[DFT-HSE06] MgAg₂ intermetallic (C2/c, #15): density of states within about 0.2 eV of the Fermi level = 0.243 states/eV per atom
[HISS] Ti₆Ga₂O (titanium gallium oxide) (P3̄m1, #164) (remark: doubtful: the cell is unstable against strain in DFT): elastic constant C44 = 92.28 GPa, Poisson's ratio (Hill average) = 0.262, longitudinal speed of sound in a polycrystal = 6.979 km/s, transverse speed of sound in a polycrystal = 3.966 km/s, elastic Debye temperature = 539.0 K
[PET-OMat-S (machine-learned potential)] TaNbP₂ (tantalum niobium phosphide) (Pmm2, #25), (010) biaxial strain, ε = -0.75%: volume = 15.9 Å³/atom
[DFT-HSE06] Pb2Sn2SeTe3 (R3m), -0.5% biaxial strain in the (0001) plane: strain normal to the (0001) plane = 0.600 %
[PET-MAD-S 1.6 (machine-learned potential)] SnSi₇ (tin silicide) (P4̄m2, #115), (001) biaxial strain, ε = +1%: energy relative to the unstrained cell = 1.785 meV/atom, mean in-plane stress, positive in tension = 1.301 GPa
[PET-OMat-S (machine-learned potential)] K₄Na₂PBi (P6̄m2, #187): shear modulus (Hill average) = 7.87 GPa, Young's modulus (Hill average) = 19.94 GPa, elastic constant C11 = 26.78 GPa, elastic constant C12 = 12.09 GPa, elastic constant C13 = 7.01 GPa, elastic constant C33 = 23.78 GPa
[r2SCAN+D3(BJ)] Li2HgTe2 (I4/mmm): onset of strong absorption (10 per μm) = 2.596 eV, reflectance at 589 nm = 24.62 %, refractive index at 589 nm = 2.952, extinction coefficient at 589 nm = 0.216, refractive index at 193 nm = 1.528, extinction coefficient at 193 nm = 2.050
[DFT-HSE06] HfMgB4 (P6/mmm), 2 + 2 superlattice: density of states within about 0.4 eV of the Fermi level = 0.114 states/eV per atom